Calculated properties

monoclinic Ir2Ga (space group P2/m, no. 10), neutral interstitial H atom, supercell size: 24 atoms | r2SCAN meta-GGA | density of states within about 0.4 eV of the Fermi energy: 0.470 states/eV per atom
tetragonal BaCa2PSb (space group P4mm, no. 99) | HSE06 hybrid DFT | single-crystal elastic constant C44: 8.10 GPa | Poisson's ratio (Hill): 0.313 | v_L (polycrystal): 3.688 km s⁻¹ | polycrystalline transverse sound velocity: 1.925 km s⁻¹ | Debye temperature (elastic): 190.2 K